DFT results

According to DFT (r2SCAN), SnInNb<sub>14</sub> (Cmmm) has a density of electronic states at ε<sub>F</sub> of 1.04 per eV per atom. According to DFT (r2SCAN), HfTiAu6 (Pmm2) has a density of electronic states at ε<sub>F</sub> of 0.40 per eV per atom. According to DFT (r2SCAN), Co<sub>5</sub>FeMn<sub>6</sub> (Immm) has a density of electronic states at ε<sub>F</sub> of 0.56 per eV per atom. At the DFT (r2SCAN) level, CuIr<sub>2</sub>Rh (C2/m) shows a density of electronic states at ε<sub>F</sub> of 0.72 per eV per atom. At the DFT (r2SCAN) level, CrHf<sub>6</sub>As<sub>2</sub> (P-62m) shows a density of electronic states at ε<sub>F</sub> of 0.54 per eV per atom. At the DFT (r2SCAN) level, Zr3CoC (Cmcm) shows a density of electronic states at ε<sub>F</sub> of 0.68 per eV per atom. According to DFT (r2SCAN), MgLa<sub>2</sub>Sr (P4mm) has a density of electronic states at ε<sub>F</sub> of 1.04 per eV per atom. At the DFT (r2SCAN) level, Sr2Pt4SnSi3 (P-4m2) shows a density of electronic states at ε<sub>F</sub> of 0.39 per eV per atom. According to DFT (r2SCAN), Rh<sub>6</sub>Cr<sub>5</sub>Sb (C2/m) has a density of electronic states at ε<sub>F</sub> of 0.73 per eV per atom. According to r2SCAN+rVV10, TiMnTe<sub>4</sub> (P2/m) has a density of electronic states at ε<sub>F</sub> of 0.41 per eV per atom. According to DFT (r2SCAN), Zn<sub>2</sub>NaRb<sub>3</sub>F<sub>9</sub> (P-3m1) has a density of electronic states at ε<sub>F</sub> of 0.22 per eV per atom. According to DFT (r2SCAN), Sc2ZrNiCu2Ga3 (Amm2) has a density of electronic states at ε<sub>F</sub> of 0.44 per eV per atom. At the DFT (r2SCAN) level, DyNi₂B₂ (C2/c, no. 15) shows a density of electronic states at ε<sub>F</sub> of 0.44 per eV per atom. According to DFT (r2SCAN), Al<sub>5</sub>Ga<sub>2</sub>Mg<sub>4</sub> (P2/m) has a density of electronic states at ε<sub>F</sub> of 0.39 per eV per atom. According to DFT (r2SCAN), RhNiBaGe<sub>2</sub> (I-4m2) has a density of electronic states at ε<sub>F</sub> of 0.62 per eV per atom. According to DFT (r2SCAN), In<sub>6</sub>Ti<sub>5</sub>Sc (Immm) has a density of electronic states at ε<sub>F</sub> of 0.41 per eV per atom. At the r2SCAN+U level, Am<sub>3</sub>Mn<sub>4</sub>YO<sub>12</sub> (Pm) shows a density of electronic states at ε<sub>F</sub> of 0.033 per eV per atom. At the DFT (r2SCAN) level, Bi<sub>2</sub>PdRh (P-3m1) shows a density of electronic states at ε<sub>F</sub> of 0.57 per eV per atom. According to DFT (r2SCAN), Cu<sub>3</sub>NiLa<sub>3</sub> (Imm2) has a density of electronic states at ε<sub>F</sub> of 0.79 per eV per atom. At the DFT (r2SCAN) level, PtIr<sub>3</sub>V<sub>2</sub> (Cmmm) shows a density of electronic states at ε<sub>F</sub> of 0.63 per eV per atom. At the DFT (r2SCAN) level, Al<sub>2</sub>Pd<sub>3</sub>Hf (P-3m1) shows a density of electronic states at ε<sub>F</sub> of 0.39 per eV per atom. According to DFT (r2SCAN), In<sub>9</sub>Rh<sub>4</sub>Mg<sub>11</sub> (Cmmm) has a density of electronic states at ε<sub>F</sub> of 0.38 per eV per atom. According to DFT (r2SCAN), GaTi<sub>5</sub>As<sub>2</sub> (I4/mcm) has a density of electronic states at ε<sub>F</sub> of 0.53 per eV per atom. According to r2SCAN+U, Fe<sub>2</sub>Cu<sub>2</sub>La<sub>2</sub>Ba<sub>2</sub>O<sub>11</sub> (P4mm) has a density of electronic states at ε<sub>F</sub> of 0.078 per eV per atom.